First-principles data

An O atom (bonded to 1 In, 1 Ga and 2 Zn; 3.02 Å from the defect) at interstitial H (charge -1; as H on metal; nearest metals Zn at 1.6 Å, Ga at 2.0 Å, Zn at 2.2 Å, Zn at 2.8 Å and Ga at 2.9 Å) in amorphous InGaZnO4 (cooled at 3 K/ps) was studied in LAK on r2SCAN geometries (remark: such values missed their lab check; a learned potential made the glass; usually not the lowest form at this charge), where its NQCC C_Q for ¹⁷O equals 1.57 MHz.